DFT results

We ran B2GP-PLYP-D3(BJ)//ωB97X-D3(BJ) on the gas-phase ion-pair formation e⁻ + RuCp(CO)2 → Ru(CO)2⁺ + Cp⁻ + e⁻ (remark: not checked against measurements) and found that its thermochemical threshold at 0 K is 10.15 eV.

When an O atom (bonded to 2 In and 1 Ga at 1.89 to 2.09 Å) in a-In–Ga–Zn–O with cation ratio In:Ga:Zn = 2:2:1 (quenched sample no. 2, free of defects) is calculated with HSE06 on r²SCAN geometries (remark: such values missed their lab check; a learned potential made the glass), the ¹⁷O NMR quadrupolar coupling parameter C_Q is 6.26 MHz.

When B33 ZrAl (J ∥ [10-1] on (101), single crystal, Fuchs-Sondheimer-type diffuse surfaces with p = 0) is calculated with r²SCAN + a Boltzmann size-effect model (remark: not checked against measurements; its bulk resistivity comes from a calculation that missed its lab check), the film resistivity ρ at t = 5 nm, T = 295 K is 56.2 μΩ·cm, the film resistivity ρ at t = 10 nm, T = 295 K is 44.0 μΩ·cm and the film resistivity ρ at t = 20 nm, T = 295 K is 37.9 μΩ·cm.

When Mo(NH)Br<sub>3</sub>* dissociation to MoNBr<sub>3</sub>* and H* on the Mo/N termination of β-Mo<sub>2</sub>N(001) is calculated with harmonic transition-state theory on optB88-vdW//rev-vdW-DF2 (remark: the same calculation in rev-vdW-DF2 missed its lab check on barriers), the log10(k<sub>rev</sub>/s⁻¹) at 300 °C, per site at unit coverages is 3.0.

We ran RPBE ΔSCF on r²SCAN+rVV10 geometries on a C atom (in C14H17Ru; bonded to 3 H and C; one of 2 alike) of reacted Ru(EtCp)2 (split into C14H17Ru (on Al and Ru) and H (on Ru)) on bare RuAl(110) (coverage 1.00 per nm²) (remark: not checked against measurements; other products may be lower; the hole is probably overscreened in this small cell) and found that its core-level C 1s binding-energy shift (relative to C bonded to 3 H and C in gaseous Ru(EtCp)2, after adding the adsorbate-free surface's work function) is -0.46 eV.

When a single Kr atom on freestanding graphene with a pore formed by removing one C₆ ring and replacing the 6 edge atoms with O (at the maximum of the minimum-energy path through the sheet) is calculated with r²SCAN+rVV10, the sheet deformation energy is 0.04 eV and the total spin moment M<sub>s</sub> is 0.00 Bohr magnetons.

We ran harmonic transition-state theory on rev-vdW-DF2 on the reaction Rh(acac)(cod)* → Rh(cod)* + acac* on Rh(111) precovered with 10.2 H per nm² (1.57 nm² cell, acac: acetylacetonate, cod: 1,5-cyclooctadiene) (remark: this method missed its lab check on clean surfaces' barriers; any barrier to entering the layer is left out; DFT didn't follow the whole path; may be too fast, as any rise to the separated fragments isn't counted) and found that its log10 of the reactive uptake coefficient at 300 °C, excluding site blocking by the layer is 0.0.

When aqueous [Ni(OH)2(H2O)4] (octahedral, triplet) is calculated with B3LYP-D4/C-PCM with 12 explicit outer waters, the mean Ni–O(hydroxo) distance is 2.050 Å, the average Ni–OH₂ bond length is 2.148 Å, the average number of solute–outer water hydrogen bonds with the solute as donor is 8 and the mean H-bond count with outer waters (solute as acceptor) is 6.3.

When the (V<sub>Si</sub>–H<sub>i</sub>) defect complex in hafnon (hafnium silicate) (minimum-energy configuration at every charge state) is calculated with HSE06 (remark: not checked against measurements), the lowest principal value of the defect elastic dipole, q = -3, Fermi energy at the valence-band maximum (expansion positive) is 11.4 eV, the intermediate principal value of the elastic dipole tensor (positive = expansive) for charge state -3, Fermi level at the VBM is 12.5 eV and the maximum principal elastic dipole, charge -3, E<sub>F</sub> − E<sub>VBM</sub> = 0 (positive for expansion) is 21.1 eV.

We ran r2SCAN on Ce-doped tetragonal Hf<sub>0.5</sub>Zr<sub>0.5</sub>O<sub>2</sub> (P42/nmc) with 6.25% of the cation sites substituted (epitaxially strained to the (111) plane of the polar phase at -1% biaxial strain, in its own lowest-energy orientation, single Hf<sub>15</sub>Zr<sub>15</sub>Ce<sub>2</sub>O<sub>64</sub> SQS) (remark: not checked against measurements) and found that its average ion-clamped dielectric constant ε<sub>∞</sub> is 5.04.

We ran r²SCAN+rVV10 on the reaction O-H* + BCl3 → O-BCl2* + HCl (first ligand exchange) on SiO<sub>2</sub>(101) surface (α-cristobalite) bearing 4.9 OH/nm² as single silanols (surface cell area 1.63 nm²) (remark: this method missed its lab check on barriers; a lower path may exist; other bonds change too) and found that its saddle-point energy relative to the separated reactants is -0.32 eV and its reverse barrier height with respect to the products in their adsorbed state is 0.74 eV.

When aqueous [Ta(C4H5NO4)(OH)3] (distorted octahedral, singlet, ligand bound by 1 amine N and 2 carboxyl O; ligand, in any protonation state: iminodiacetate) is calculated with ωB97M-V/SMD//B3LYP-D4 with no outer waters, the IAO partial charge of Ta is 1.99 e, the intrinsic atomic orbital charge on the iminodiacetate ligand is -0.99 e, the mean partial charge per coordinated hydroxide in the intrinsic atomic orbital basis is -0.33 e and the most positive IAO partial charge among the hydrogen atoms is 0.430 e.

We ran harmonic transition-state theory on rev-vdW-DF2 on the reaction W(C6H6)2* → W(cyclo[CCHCHCHCHCH])(C6H6)* + H* on Si-terminated tetragonal WSi2(112) (remark: this method missed its lab check on barriers; the barrier may be too low, as DFT didn't follow the whole path; the barrier may be far too high, as the path may not begin at the reactant's lowest pose; no saddle, as the path falls straight to the products) and found that its 200 °C forward rate constant, log10(k/s⁻¹) is 9.3, its 300 °C forward rate constant, log10(k/s⁻¹) is 9.9, its 400 °C forward rate constant, log10(k/s⁻¹) is 10.3, its log10(k<sub>rev</sub>/s⁻¹) at 300 °C, per site at unit coverages is -10.8 and its base-10 logarithm of the reactive sticking coefficient at 300 °C is 0.0.

We ran HSE06 on the (Al<sub>Hf</sub>–V<sub>O</sub>) defect complex in hafnium oxide in Pca2<sub>1</sub>, #29 (minimum-energy configuration at every charge state) (remark: not checked against measurements) and found that its charge-state +1 relaxation volume, Fermi level pinned to the valence band edge is -0.3 Å3, its trace of the relaxation volume tensor for q = +1, E<sub>F</sub> at the CBM is 1.2 Å3, its dE_f/dε_∥ ((001) biaxial strain, tension positive, charge state +1, E<sub>F</sub> = E<sub>VBM</sub>) is 31 meV/% and its rate of change of formation energy with axial tensile strain, stress applied along [100] only, charge +1, electron chemical potential at the valence band maximum is -19 meV/%.

We ran RPBE + Boltzmann transport on ZrNi2Si2 in I4/mmm (remark: the same calculation in r2SCAN missed its lab check) and found that its ρ<sub>a</sub>(373 K), phonon-limited is 22.2 μΩ·cm, its electrical resistivity due to phonon scattering at 373 K, current along c is 12.2 μΩ·cm and its direction-averaged phonon-limited resistivity at 373 K is 17.4 μΩ·cm.

We ran HSE06 on the point defect F<sub>As</sub> in cubic gallium arsenide (charge +1, spin 1/2, about Cs symmetry, nucleus: As with 4 Ga at 2.44 to 2.46 Å, 2.45 Å from the atom with the most spin, mean of 2 alike) (remark: this charge is never the stable one; the isotropic part lacks core polarization; in a test radical the isotropic part was over 25% off the all-electron value) and found that its smallest-magnitude principal value of the ⁷⁵As hyperfine tensor is 55.0 MHz, its ⁷⁵As principal hyperfine coupling constant of intermediate magnitude is 59.3 MHz and its arsenic-75 hyperfine tensor eigenvalue with the largest absolute value is 110 MHz.

We ran LAK on r²SCAN geometries on an H atom (neighbours Ga at 1.57 Å (which has 3 O); nearest O at 2.65 and 2.81 Å; H at 1.70 Å) at an O vacancy holding two H (charge +2; as one H on metal and a hydroxyl; the missing O was bonded to 1 In, 1 Ga and 1 Zn; nearest metals Ga at 2.1 Å, Zn at 2.5 Å, In at 2.7 Å, Zn at 3.3 Å and Ga at 3.5 Å) in a-In–Ga–Zn–O with cation ratio In:Ga:Zn = 1:3:6 (remark: such values missed their lab check, which had only other elements; a learned potential made the glass) and found that its ²H QCC (C_Q) is 0.072 MHz and its EFG asymmetry parameter η is 0.18.

When the gas-phase dissociation TeOCl⁺ → TeO + Cl⁺ is calculated with ωB97M-V//ωB97X-D3(BJ) (remark: not checked against measurements), the dissociation energy D_0 is 6.33 eV.

We ran transition-state theory on rev-vdW-DF2//r²SCAN+rVV10 on the reaction Cl* + H2 → H* + HCl on Cu(100), with half a layer of Cl in fourfold hollows (c(2×2)) (1.01 nm² cell, gas at 10 Pa) (remark: r2SCAN+rVV10 missed its lab check on barriers) and found that its Arrhenius activation energy of the reaction from the adsorbed state at 250 °C is 1.27 eV, its decadic logarithm of the rate coefficient in s⁻¹ for reaction out of the adsorbed state at 250 °C is -3.2, its log10 of the reverse rate constant in s⁻¹ at 250 °C is 4.9 and its decadic logarithm of the reaction probability per incident molecule at 250 °C is -15.2.

When a surface Si atom (bonded to 4 Ni and Si, and to C of the adsorbate; 0.2 Å above the adsorbate-free surface's top heavy atom) beside reacted AlMe2(OiPr) (split into C4H10AlO (on Ni and Si) and CH3 (on Si)) on clean NiSi(010) surface (indexed in Pnma with b as the shortest axis) (adsorbed at a surface density of 0.44 × 10¹⁴ per cm²) is calculated with r²SCAN on r²SCAN+rVV10 geometries (remark: the thin slab distorts; the surface is metastable, as it has a lower form; other products may be lower), the Bader charge on Si in the ground state is 0.96 e and the QTAIM charge of Si in the presence of the core hole, including the hole's charge is 0.01 e.

We ran LAK on r²SCAN geometries on a Ga atom (bonded to 5 O at 1.89 to 1.97 Å) (the lower in coupling of 2 such) in non-crystalline Ga-Zn oxide of metal composition Ga:Zn = 5:1 (quenched sample no. 1, free of defects) (remark: such values missed their lab check; a learned potential made the glass) and found that its C_Q(⁷¹Ga) is 11.4 MHz.

We ran HSE06 on the point defect In<sub>Si</sub> in 4H-silicon carbide (4H host, defect with net charge -1 on the hexagonal silicon lattice site) (remark: from a small supercell, whose images affect the defect strongly) and found that its In–C interatomic distance (3 closest C neighbours) is 2.10 Å, its force constant k of the In–C stretch (3 nearest C atoms) is 11.7 eV/Å², its 4th shortest In–C interatomic distance is 2.12 Å and its bond-stretching force constant k between In and its 4th closest C atom is 10.8 eV/Å².

When the point defect Sn<sub>Se</sub> in sphalerite zinc selenide (dopant-favourable growth limit, (Δμ_Sn, Δμ_Se) = (0, -1.7) eV with respect to the elements) is calculated with r²SCAN with HSE06 band edges (remark: not checked against measurements), the energy of formation for net charge +2 with the electron chemical potential at the VBM is 1.09 eV, the energy of formation for net charge +1 with the electron chemical potential at the VBM is 1.49 eV, the energy of formation for net charge 0 with the electron chemical potential at the VBM is 2.41 eV, the energy of formation for net charge -2 with the electron chemical potential at the VBM is 6.42 eV and the defect formation energy at mid-gap is 2.41 eV.

When a top Mg atom (originally bonded to 5 Cl) carrying 1 CH3 (the surface has 1 Cl fewer) on MgCl<sub>2</sub>(10-14) slab (surface unit cell of 1.56 nm²) is calculated with r²SCAN+rVV10, the atoms-in-molecules (AIM) Bader charge of Mg is 1.73 e, the summed ligand Bader charge is -0.81 e, the displacement of the Mg atom away from the surface is -0.01 Å, the shortest Mg–surface bond length is 2.42 Å and the no. of Mg-surface bonds left is 4.